Calculated properties

r2SCAN gives Ba2Au4In3Bi [P-4m2] a number of electrons in occupied 5p states per Ba atom of 6.0, a mean energy of the filled barium 5p states measured from the Fermi level of -14.03 eV, a number of electrons in occupied 5d states per Au atom of 9.7, a mean energy of the filled gold 5d states measured from the Fermi level of -4.70 eV, a number of electrons in occupied 5s states per In atom of 1.5 and a mean energy of the filled indium 5s states measured from the Fermi level of -5.41 eV. r2SCAN gives Na$_2$Pb$_2$(CO$_3$)$_3$ [Amm2, no. 38] a number of electrons in occupied 2p states per O atom of 4.8 and a mean energy of the filled oxygen 2p states measured from the valence band edge of -3.41 eV. r²SCAN+rVV10 predicts that BaSr2SnN [P4/mmm] has a number of electrons in occupied 2p states per N atom of 4.7 and a mean energy of the filled nitrogen 2p states measured from the Fermi level of -1.42 eV. r²SCAN+rVV10 gives CsLiTeI6 [P312] a number of electrons in occupied 5p states per Cs atom of 6.0, a mean energy of the filled cesium 5p states measured from the valence band edge of -7.37 eV, a number of electrons in occupied 5s states per Te atom of 2.0, a mean energy of the filled tellurium 5s states measured from the valence band edge of -11.17 eV, a number of electrons in occupied 5p states per Te atom of 3.2 and a number of electrons in occupied 5p states per I atom of 5.4.